Computed values

ωB97M-V//r²SCAN+rVV10 run on amorphous SiO₂ with an OH coverage of 4.1 nm⁻², etch step (*O)2SiF2 + HF(g) → (*O)SiF3 + *OH (HF breaking the Si-O back bond, with a neighbouring group of the surface as the proton's relay; once the site has reacted with 1 HF), Si site with initial d(Si–F) = 1.57, 1.57 Å and d(Si–O) = 1.61, 1.61 Å, 1.45 nm² supercell (remark: r2SCAN+rVV10 missed its lab check on barriers; a higher saddle may lie on the way; one patch of a glass that a learned potential made; one site of one small amorphous model; the surface is metastable, as it has a lower form) finished: intrinsic barrier from the adsorbed state = 1.78 eV, energy of the transition state relative to the isolated reactants = 1.05 eV, reverse reaction barrier = 1.63 eV
optB88-vdW//r²SCAN+rVV10 run on clean TiN (100) facet, reaction [C2H3O2]* + MoO2Cl2 → Cl* + [C2H3O2]MoO2Cl* at a full inhibitor layer of acetic acid (bound by AcOH → C2H3O2* + ½ H2; 5.6 per nm²), slab cell with a surface area of 1.78 nm² (remark: not checked against measurements; from a constrained structure, not a true saddle; the adsorbed precursor is ionized, so this holds only at about one per cell) finished: transition-state energy relative to the adsorbed state = 1.08 eV
r²SCAN+rVV10 run on (2×1)-reconstructed Si₀.₅Ge₀.₅(100) with each dimer atom capped by one H, reaction Si-H* + PCl3 → Si-Cl* + PHCl2, slab cell with a surface area of 1.22 nm² (remark: this method missed its lab check on barriers; one random arrangement of the alloy; the saddle covers only part of the step) finished: transition-state energy relative to the adsorbed state = 1.28 eV, apparent barrier (transition state vs. separated reactants) = 0.95 eV
optB88-vdW//r²SCAN+rVV10 run on amorphous TiO₂ with 4.1 OH/nm², reaction Ru(dmbd)(CO)3 → Ru(dmbd)(CO)2* + CO (Ru(dmbd)(CO)3 = tricarbonyl(2,3-dimethylbutadiene)ruthenium), slab cell with a surface area of 1.46 nm² (remark: r2SCAN+rVV10 missed its lab check on barriers; one patch of a glass that a learned potential made) finished: transition-state energy relative to the adsorbed state = 1.72 eV, apparent barrier (transition state vs. separated reactants) = 0.55 eV
r²SCAN+rVV10 run on hydroxylated monoclinic ZrO₂ (-111) surface with a bridging OH density of 4.5 nm⁻², reaction Ru(EtCp)(NC4H4) → Ru(NC4H4)* + EtCp* (Ru(EtCp)(NC4H4) = (ethylcyclopentadienyl)(pyrrolyl)ruthenium), slab cell with a surface area of 1.33 nm² (remark: this method missed its lab check on barriers) finished: transition-state energy relative to the adsorbed state = 3.02 eV, apparent barrier (transition state vs. separated reactants) = 1.35 eV
rev-vdW-DF2//r²SCAN+rVV10 run on bare GaN(10-10), etch step *GaCl + Cl2(g) → *GaCl-Cl + Cl (on 1 N) (Cl2 splitting its Cl-Cl bond; once the site has reacted with 1 Cl2), 0.99 nm² cell (remark: not checked against measurements; a barrierless path may exist; a higher saddle may lie on the way; a lower path may exist; the saddle covers only a later part of the step) finished: reaction barrier with respect to the path's starting point = 0.50 eV, energy of the transition state relative to the isolated reactants = -2.15 eV
ωB97M-V//r²SCAN+rVV10 run on amorphous Ta₂O₅ with 4.7 OH/nm², reaction O-H* + Ru(acac)2(CO)2 → O-Ru(acac)(CO)2* + Hacac (Ru(acac)2(CO)2 = bis(acetylacetonato)dicarbonylruthenium), slab cell with a surface area of 1.27 nm² (remark: r2SCAN+rVV10 missed its lab check on barriers; crowded by its periodic images; one patch of a glass that a learned potential made; the saddle may be that of another motion; the slab has a lower form) finished: transition-state energy relative to the adsorbed state = 1.41 eV, apparent barrier (transition state vs. separated reactants) = -0.39 eV
r²SCAN+rVV10 run on otherwise H-covered Si(001)-2×1, reaction CH3* + H* → CH4(g) (recombinative desorption) at neighbouring atoms of two dimers in one row (Si-CH3 and Si-H), 2.36 nm² cell (remark: this method missed its lab check on barriers; a state with two lone dangling bonds may have a lower, spin-polarized form) finished: barrier height = 3.09 eV, Eb,rev referenced to the adsorbed products = 1.11 eV
r²SCAN+rVV10 run on Cu(111) with 4.6 Br per nm² on its terrace, etch step *CuBr + *Br → CuBr2(g) (the Cu is an adatom, and takes Br from the terrace), 0.88 nm² cell (remark: not checked against measurements; the saddle may be that of another motion) finished: activation energy barrier = 0.10 eV, reverse barrier height referenced to the adsorbed products = 0.46 eV
rev-vdW-DF2//r²SCAN+rVV10 run on clean Ru(0001) surface, reaction FC6H4NH2 → C6H5FN* + H* (by C-H scission), slab cell with a surface area of 1.01 nm² (remark: r2SCAN+rVV10 missed its lab check on barriers) finished: transition-state energy relative to the adsorbed state = 0.88 eV, apparent barrier (transition state vs. separated reactants) = -2.02 eV
optB88-vdW//r²SCAN+rVV10 run on amorphous Al₂O₃ with 7.2 OH/nm², reaction Hf(NEtMe)4 → Hf(NEtMe)3* + NEtMe* (Hf(NEtMe)4 = tetrakis(ethylmethylamido)hafnium), slab cell with a surface area of 2.22 nm² (remark: r2SCAN+rVV10 missed its lab check on barriers; includes a surface proton's move; one patch of a glass that a learned potential made; the slab has a lower form) finished: transition-state energy relative to the adsorbed state = 0.84 eV
r²SCAN+rVV10 run on amorphous Si₂N₂O terminated with 1.7 NH₂, 3.4 OH and 3.4 NH groups per nm², etch step (*NH)2(*O)SiF + HF(g) + H2O(g) → (*NH)(*O)SiF2 + *NH2 + H2O(g) (HF breaking the Si-N back bond, with H2O as the proton's relay), site: Si, initial bonds (Å): F 1.59, O 1.64, N 1.69, N 1.71, bond broken: 1.71 Å, cell area: 1.18 nm² (remark: this method missed its lab check on barriers; its edge-sharing tetrahedra may be unusually reactive; one patch of a glass that a learned potential made; one site of one small amorphous model; the surface is metastable, as it has a lower form) finished: ΔE‡ relative to the adsorbed reactants = 0.78 eV, E(TS) − E(separated reactants) = -0.47 eV, reverse activation barrier with respect to the adsorbed final state = 1.46 eV
ωB97M-V//r²SCAN+rVV10 run on amorphous HfO₂ at zero adsorbate coverage, etch step Cl2(g) → Cl (on 1 Hf and 1 O) + Cl (on 1 Hf) (Cl2 breaking its Cl-Cl bond), A = 1.19 nm² per surface cell (remark: not checked against measurements; one patch of a glass that a learned potential made) finished: intrinsic barrier from the adsorbed state = -0.01 eV, energy of the transition state relative to the isolated reactants = -0.64 eV, reverse reaction barrier = 0.91 eV
rev-vdW-DF2//r²SCAN+rVV10 run on a-Si₃N₄ slab terminated by NH₂ (4.3 nm⁻²) and NH (4.3 nm⁻²), reaction PH3 → PH2* + H* (with the H going to the surface's N, opening one of the surface's Si-N bonds), slab cell with a surface area of 1.16 nm² (remark: r2SCAN+rVV10 missed its lab check on barriers; an unconfirmed saddle; its edge-sharing tetrahedra may be unusually reactive; one patch of a glass that a learned potential made; the saddle may be that of another motion; the slab has a lower form) finished: transition-state energy relative to the adsorbed state = 1.03 eV, apparent barrier (transition state vs. separated reactants) = 0.72 eV
rev-vdW-DF2//r²SCAN+rVV10 run on clean Co(0001) surface, etch step CHF3(g) → CHF2 (on 2 Co) + F (on 3 Co) (CHF3 breaking its C-F bond), A = 0.84 nm² per surface cell (remark: not checked against measurements) finished: intrinsic barrier from the adsorbed state = 1.40 eV, energy of the transition state relative to the isolated reactants = 1.25 eV, reverse reaction barrier = 1.60 eV, overall barrier height, max(Ej − Ei) for state j after state i = 1.40 eV
rev-vdW-DF2//r²SCAN+rVV10 run on hydroxylated bixbyite In₂O₃(111) (3.4 bridging OH nm⁻²), reaction O-H* + ZnCl2 → O-ZnCl* + HCl (first ligand exchange), lateral cell area of 1.78 nm² (remark: r2SCAN+rVV10 missed its lab check on barriers) finished: forward reaction barrier from the adsorbed state = 1.80 eV, apparent activation energy (TS relative to the separated reactants) = -0.15 eV, reverse activation barrier with an intermediate as starting state = 0.36 eV, maximum uphill energy along the full pathway through desorption, from any state to any later one = 2.01 eV